First-principles data

LaRhSi [No. 14] was studied in DFT (r2SCAN), where its lanthanum 5d density of states at the Fermi energy per eV per lanthanum atom equals 0.38, its lanthanum 4f density of states at the Fermi energy per eV per lanthanum atom equals 0.047, its rhodium 4d density of states at the Fermi energy per eV per rhodium atom equals 0.18 and its silicon 3p density of states at the Fermi energy per eV per silicon atom equals 0.18.
NiV$_2$Se$_4$ [No. 12] was studied in DFT (r2SCAN), where its bulk/shear modulus ratio equals 1.66, its P-wave velocity V$_P$ equals 4.71 km s⁻¹, its shear wave velocity equals 2.72 km s⁻¹, its mean sound velocity v$_m$ equals 3.02 km s⁻¹, its Debye temperature equals 338 K and its amorphous limit of the lattice thermal conductivity equals 0.80 W/(m K).